GaInZnO4 (R3m, no. 160), Re substituting for Ga, under the most favourable growth conditions for the dopant, Δμ_Re = 0 eV and Δμ_Ga = -1.71 eV relative to the elemental phases / r²SCAN with HSE06 band edges (remark: an unsure finite-size correction; not checked against measurements) / E_form at the VBM (q = +4) -4.43 eV / E_form at the VBM (q = +3) -3.79 eV
silanol-terminated SiO2(101) in the α-cristobalite structure, αOH = 4.9 OH/nm² (single silanols only), reaction O-Sn(NMe2)3* → O-SnH(NMe2)2* + MeN=CH2 (β-hydride elimination; following O-H* + Sn(NMe2)4 → O-Sn(NMe2)3* + HNMe2; the grafted Sn is bonded to one O of the surface), slab model with a 1.63 nm² lateral cell / transition-state theory on RPBE//r²SCAN+rVV10 (remark: not checked against measurements) / base-10 logarithm of the barrier-crossing rate constant in s⁻¹ at 100 °C -15.0 / base-10 logarithm of the barrier-crossing rate constant in s⁻¹ at 200 °C -9.1 / base-10 logarithm of the barrier-crossing rate constant in s⁻¹ at 300 °C -5.2 / base-10 logarithm of the barrier-crossing rate constant in s⁻¹ at 400 °C -2.5